First-principles data

| Crystal | Case | Functional | Remark | Result |
|---|---|---|---|---|
| one Pd atom on free-standing monolayer 1H-MoS2 with Re in place of one Mo | where it lands, in a periodic sheet of 81 atoms | HSE06+rVV10 on r2SCAN+rVV10 geometries | the spin state depends on the k-mesh | E_HOMO − E_vac (atom side) -4.57 eV; ε_LUMO relative to E_vac on the atom's side -4.13 eV |
| gaseous InH(OEt) | name: ethoxohydridoindium | CCSD(T)//ωB97X-D3(BJ) | not checked against measurements | ionization energy without geometry relaxation 7.73 eV; adiabatic ionisation potential (AIP) 6.78 eV; electron affinity (vertical) 1.40 eV; adiabatic electron affinity (EA_a) 1.91 eV; negative-ion vertical detachment energy 2.24 eV |
| CNH2(ads) → CNH(ads) + H(ads) on CoSi(100) with mixed Co/Si termination | - | RPBE//rev-vdW-DF2 | - | activation energy (E_a) relative to the adsorbed reactant state 0.87 eV |
| aqueous conversion of [InCl5(H2O)]²⁻ (octahedral, singlet) to [InCl5]²⁻ (trigonal bipyramidal, singlet) | balanced by liquid water | r2SCAN-D4/SMD//B3LYP-D4 with no outer waters | not checked against measurements | ΔG° at 25 °C -5.2 kJ mol⁻¹ |
| otherwise H-covered Si(001) with a (2×1) reconstruction | reaction Cl* + H* → HCl(g) (recombinative desorption) with one atom from each of two neighbouring top atoms that aren't dimerised (GeH-Cl and GeH-H), 2.36 nm² cell | ωB97M-V//r2SCAN+rVV10 | not checked against measurements; the surface rearranged as it relaxed | overall reaction energy, products separated 0.48 eV; reaction energy with products still adsorbed 0.33 eV; desorption energy of the gaseous product 0.15 eV |
| C solute at the Σ17 (530)[001] symmetrical tilt GB in bcc Mo | one solute atom per 0.87 nm² | r2SCAN meta-GGA | not checked against measurements | surface segregation energy from an interstitial site in bulk Mo, solute at its most stable site on either fracture surface (negative if bound) -2.59 eV |
| rutile TiO2 with 2 Y for Ti and 1 O vacancy in 8 formula units | lowest arrangement found, (110) film at 0% biaxial strain, space group Imm2, the ideal rutile cell's axes a ≤ b, single domain at 0 K and fixed strain | DFT-LDA | the same calculation in r2SCAN+rVV10 missed its lab check; for one orientation of the dopants; undoped rutile TiO2 comes out much too soft | effective dielectric constant perpendicular to the film plane over a ±1 MV/cm field range 13.9; through-thickness polarization induced by a 1 MV/cm field 1.15 μC cm⁻²; stored energy density U (E = 1 MV/cm, out of plane) 0.57 J/cm³ |
| freestanding (100)-oriented HfO2 thin film 6 cation layers thick, cut from the ferroelectric orthorhombic Pca2_1 phase | polar axis c, 1×2 cell, bare, doped with 1 Ti for Hf per 51 Å² cell, dopants in the middle layers | r2SCAN+rVV10 | not checked against measurements; the doped film is only metastable | average effective coordination number of Ti 5.3; mean Ti–ligand bond length 1.956 Å; average net Bader charge per Ti atom 2.34 e; avg. bond-vector change (far from dopants) 0.04 Å |
| thiospinel CuRh2S4 | r2SCAN structure | r2SCAN+SOC | - | average carrier speed at the Fermi level 1.76 ×10⁵ m/s |
| dipolar dissociation (DD) channel e⁻ + InCl3(PH3) → Cl⁻ + [InCl2(PH3)]⁺ + e⁻ (gas phase) | - | ωB97M-V//ωB97X-D3(BJ) | not checked against measurements | thermodynamic threshold energy at 0 K 7.34 eV |
| amorphous Si3N4 film surface with NH2 and NH site densities of 4.3 and 4.3 nm⁻², respectively | reaction N-H* + Hf(MeCp)2Me(OMe) → N-Hf(MeCp)2(OMe)* + CH4 (Hf(MeCp)2Me(OMe) = methoxo(methyl)bis(methylcyclopentadienyl)hafnium) at a full inhibitor layer of butanal (bound by butanal → C4H8O*; 0.9 per nm²), 1.16 nm² cell, gas at 10 Pa | transition-state theory on r2SCAN+rVV10 | not checked against measurements; its edge-sharing tetrahedra may be unusually reactive; one patch of a glass that a learned potential made; the slab has a lower form; with estimated vibrations | Arrhenius activation energy at 250 °C, relative to the adsorbed state 0.95 eV; log10 of the pre-exponential factor for the reaction from the adsorbed state in s⁻¹ at 250 °C 10.9; log k (base 10, k in s⁻¹) for the surface reaction from the adsorbed state at 250 °C 1.7; log k_b (base 10, backward reaction, s⁻¹) at 250 °C -3.7; log10 of the reactive sticking probability at 250 °C -7.8 |
| clean Cu(111) | ordered monolayer of the sulfonic acid C18H38O3S (R-SO3H → RSO3* + ½ H2, R = octadecyl), 3.64 molecules per nm², 1 per cell | r2SCAN+rVV10 on rev-vdW-DF2 geometries | this kind of calculation missed its lab check; such changes were mostly too negative | WF shift vs. uncoated substrate 0.00 eV |
| polar orthorhombic (Pca21) HfO2 with Y on 12.5% of the cation sites and Ta on 12.5% of the cation sites | stress-free, one quasi-random Hf24Y4Ta4O64 cell, uniform polarization reversal through the tetragonal structure | r2SCAN+rVV10 | - | mean anion travel with respect to the cation sublattice 0.568 Å; effective charge per anion over the polarisation reversal path -1.96 e |
| the reaction CH3C(CH2)(CH3)N* → CH3C(CH3)N* + CH2* on W(110) | - | RPBE//rev-vdW-DF2 | - | activation energy (E_a) relative to the adsorbed reactant state 0.59 eV |
| aqueous-phase reaction of HF with Si(SiH3)F2-SiH3 (Si cluster model) that breaks the Si-Si bond | 1 further explicit water, etchant at 1 mol/L, direct path with no adduct | ωB97M-V/C-PCM//B3LYP-D4 | this method missed its lab check | relative Gibbs energy of the pre-reactive complex (25 °C, separated reactants as zero) 25.2 kJ mol⁻¹; Gibbs free energy of the transition state (Si–F formation, Si–Si cleavage and 2 H transfers) relative to the separated reactants at 25 °C 137.0 kJ mol⁻¹; G_rel of the product complex (25 °C, reference: infinitely separated reactants) -106.9 kJ mol⁻¹ |
| gas-phase reaction Ru(PhEt)(dmbd) → Ru(dmbd) + PhEt | PhEt: ethylbenzene, dmbd: 2,3-dimethylbutadiene | a collision-limit estimate on PBE0-D3(BJ) | not checked against measurements | maximum possible log10 k∞ at 200 °C, k∞ in s⁻¹ -12.7; maximum possible log10 k∞ at 300 °C, k∞ in s⁻¹ -6.9; maximum possible log10 k∞ at 400 °C, k∞ in s⁻¹ -2.8 |